[DFT-HSE06] TbAu2Si2 (I4/mmm), (100) surface, 6.4 Å film: density of states within about 0.2 eV of the Fermi energy = 0.360 states/eV per atom, spin polarization P close to the Fermi level = -5.18 %, highest spin moment of any atom = 6.153 μ_B